{"formula": "4H-silicon carbide", "sg": "No. 186", "case": "boron–sulfur defect pair (B_{Si}–S_{C}), 4H polytype, charge 0, spin 1/2, on the hexagonal site of C and the hexagonal site of Si, about Cs symmetry, nucleus: Si with 4 C at 1.88 to 1.89 Å, 3.1 Å from the atom with the most spin, mean of 2 alike", "xc": "r2SCAN on HSE06 geometries", "remark": "the cell is far too small for this state; sensitive to the k-mesh; rough, as it's sensitive to the k-mesh; the isotropic part lacks core polarization", "isotropic ²⁹Si hyperfine coupling a [MHz]": -26.2, "axial ²⁹Si hyperfine coupling b (A∥ = a + 2b) [MHz]": -1.58}
{"formula": "diamond cubic silicon", "case": "vacancy–lithium defect pair (v_{Si}–Li_{i}), charge +1, spin 1, about C3v symmetry, nucleus: Si with 4 Si at 2.36 Å, 5.82 Å from the atom with the most spin, mean of 3 alike", "xc": "r2SCAN on HSE06 geometries", "remark": "the isotropic part lacks core polarization", "isotropic ²⁹Si hyperfine coupling a [MHz]": -4.70, "axial ²⁹Si hyperfine coupling b (A∥ = a + 2b) [MHz]": -0.88}